GGA-PBEsol predicts that a neutral B vacancy (site 4 of 5) in Al3B5N8 (space group Cm) (32-atom cell, from the pure elements) (remark: doubtful) has an E$_{form}$ of 7.2 eV. GGA-PBE gives a V$_{\mathrm{Cl}}^{×}$ center in Ca$_3$PCl$_3$ (space group Pm$\bar{3}$m) (28 atoms per supercell, pure elements as reference) an E$_{form}$ of 4.4 eV. AM05 predicts that a neutral Si interstitial in Ge3Si (space group R3m) (28-atom cell, Ge-rich) (remark: doubtful: it includes the strain energy of another functional's geometry) has an E$_{form}$ of 3.2 eV. r2SCAN meta-GGA predicts that a neutral Si vacancy in Zr3Si3N8 (space group R3) (28-atom cell, from the pure elements) (remark: doubtful: it includes the strain energy of another functional's geometry) has an E$_{form}$ of 7.0 eV. GGA-PBE predicts that a V$_{\mathrm{Ge}}^{×}$ center (site 2 of 2) in SnGe$_2$SiO$_8$ (space group Pmmm) (36 atoms per supercell, pure elements as reference) has an E$_{form}$ of 10.7 eV. GGA-PBE gives a Li$_{\mathrm{i}}^{×}$ center in YSc$_2$N$_3$ (space group C2/m) (24 atoms per supercell, pure elements as reference) an E$_{form}$ of 2.4 eV. DFT-LDA gives a V$_{\mathrm{Ti}}^{×}$ center in TiSnS$_2$Te$_2$ (space group P3m1) (24 atoms per supercell, pure elements as reference) an E$_{form}$ of 4.1 eV. GGA-PBE gives a neutral Ti-on-Pt antisite in Ti2PtNiSi2 (space group Pmc21) (24-atom cell, from the pure elements) an E$_{form}$ of 1.8 eV. PBE+D3(BJ) gives a Te$_{\mathrm{Sb}}^{×}$ center (3-fold site) in Bi$_2$SbTe$_3$ (space group P3m1) (36 atoms per supercell, pure elements as reference) (remark: doubtful) an E$_{form}$ of 0.0 eV. r²SCAN+D3(BJ) predicts that an Au$_{\mathrm{In}}^{×}$ center in AuAg$_9$In$_2$ (space group P4/mmm) (24 atoms per supercell, pure elements as reference) (remark: doubtful: it includes the strain energy of another functional's geometry) has an E$_{form}$ of 0.0 eV. r2SCAN meta-GGA gives a Nb$_{\mathrm{Pt}}^{×}$ center in A15 Nb$_3$Pt (space group Pm$\bar{3}$n) (32-atom supercell, Pt-rich conditions) (remark: doubtful: it includes the strain energy of another functional's geometry) an E$_{form}$ of 2.1 eV. PBE+D4 gives a V$_{\mathrm{Se}}^{×}$ center in chalcopyrite copper gallium diselenide (32 atoms per supercell, pure elements as reference) (remark: doubtful: it includes the strain energy of another functional's geometry) an E$_{form}$ of 2.6 eV. GGA-PBE predicts that a Ti$_{\mathrm{Al}}^{×}$ center (next to 8 Al, 1 Ti and 3 W) in TiWAl$_6$ (space group C2/m) (24 atoms per supercell, pure elements as reference) has an E$_{form}$ of 0.8 eV. GGA-PBEsol gives a Zr$_{\mathrm{Sn}}^{×}$ center in Zr$_6$AlSn (space group Pm$\bar{3}$) (32 atoms per supercell, pure elements as reference) (remark: doubtful) an E$_{form}$ of 1.6 eV. PET-OMAD-S (machine-learned potential) gives a V$_{\mathrm{Au}}^{×}$ center in β-Ti$_3$Au (32-atom supercell, Au-rich conditions) an E$_{form}$ of 4.1 eV. DFT-LDA gives a V$_{\mathrm{O}}^{×}$ center (site 1 of 2) in Hg$_2$SO$_4$ (mercurous sulfate) (space group P2/c) (28 atoms per supercell, pure elements as reference) (remark: doubtful: it includes the strain energy of another functional's geometry) an E$_{form}$ of 2.8 eV. PBE+D3(BJ) predicts that an Al$_{\mathrm{As}}^{×}$ center (site 6 of 8) in ordered Ga$_{0.75}$Al$_{0.25}$As (space group Pm) (32 atoms per supercell, pure elements as reference) (remark: doubtful: it includes the strain energy of another functional's geometry) has an E$_{form}$ of 2.8 eV. r²SCAN+D3(BJ) gives a V$_{\mathrm{Ga}}^{×}$ center (site 2 of 3) in In$_2$Ga$_3$AlP$_6$ (space group P3m1) (36 atoms per supercell, pure elements as reference) (remark: doubtful: it includes the strain energy of another functional's geometry) an E$_{form}$ of 4.9 eV. PET-MAD-S 1.6 (machine-learned potential) predicts that a V$_{\mathrm{Se}}^{×}$ center in TiSe (titanium monoselenide) (space group P6$_3$/mmc) (36-atom supercell, Ti-rich conditions) has an E$_{form}$ of 1.5 eV. SCAN gives a Ga$_{\mathrm{Sc}}^{×}$ center (site 2 of 2) in ordered Sc$_{0.75}$Ga$_{0.25}$N (space group P4/mmm) (32 atoms per supercell, pure elements as reference) (remark: doubtful: it includes the strain energy of another functional's geometry) an E$_{form}$ of 4.6 eV. DFT-LDA predicts that a S$_{\mathrm{Se}}^{×}$ center in ZrTiS$_2$Se$_2$ (space group P$\bar{3}$m1) (24 atoms per supercell, pure elements as reference) (remark: doubtful: it includes the strain energy of another functional's geometry) has an E$_{form}$ of -0.5 eV. r2SCAN meta-GGA predicts that a neutral Zr-on-Ti antisite (site 2 of 2) in HfZrTi2O8 (space group I-4m2) (36-atom cell, from the pure elements) (remark: doubtful: it includes the strain energy of another functional's geometry) has an E$_{form}$ of 0.2 eV. PET-OMat-S (machine-learned potential) predicts that a v$_{\mathrm{V}}^{×}$ center in Nb$_2$VTiN$_4$ (space group P$\bar{3}$m1) (32 atoms per supercell, pure elements as reference) has an E$_{form}$ of 2.8 eV. GGA-PBE gives a neutral O vacancy (site 3 of 3) in ZrTi3O8 (space group C222) (36-atom cell, from the pure elements) an E$_{form}$ of 4.5 eV. DFT-LDA gives a H$_{\mathrm{i}}^{×}$ center in zincblende silicon carbide (54-atom supercell, C-rich conditions) (remark: doubtful: it includes the strain energy of another functional's geometry) an E$_{form}$ of 2.2 eV. GGA-PBEsol gives a Te$_{\mathrm{Pt}}^{×}$ center in PtSeTe (space group P3m1) (27 atoms per supercell, pure elements as reference) (remark: doubtful) an E$_{form}$ of 1.8 eV. MACE-MPA-0 (machine-learned potential) gives a V$_{\mathrm{Ti}}^{×}$ center (site 3 of 3) in ordered TiGe$_{0.5}$Si$_{1.5}$ (space group C222) (24 atoms per supercell, pure elements as reference) an E$_{form}$ of 3.3 eV. GGA-PBEsol predicts that a V$_{\mathrm{Zn}}^{×}$ center in Zn$_2$Ga$_3$AlO$_8$ (space group R$\bar{3}$m) (28 atoms per supercell, pure elements as reference) has an E$_{form}$ of 6.5 eV. PET-OMat-S+D3(BJ) (machine-learned potential) gives a V$_{\mathrm{Mo}}^{×}$ center in ordered W$_{0.75}$Mo$_{0.25}$S$_2$ (space group P$\bar{6}$m2) (48 atoms per supercell, pure elements as reference) an E$_{form}$ of 6.6 eV. r2SCAN meta-GGA predicts that a neutral Sb-on-Fe antisite in half-Heusler TaFeSb (space group F-43m) (24-atom cell, from the pure elements) has an E$_{form}$ of 8.7 eV. PET-OMat-S (machine-learned potential) predicts that a Sb$_{\mathrm{As}}^{×}$ center in ordered AlAs$_{0.25}$Sb$_{0.75}$ (space group I$\bar{4}$2m) (32 atoms per supercell, pure elements as reference) has an E$_{form}$ of 0.7 eV. MACE-MPA-0 (machine-learned potential) gives a H$_{\mathrm{i}}^{×}$ center in anti-CdI2-type tantalum hemicarbide (27-atom supercell, Ta-rich conditions) an E$_{form}$ of -0.2 eV.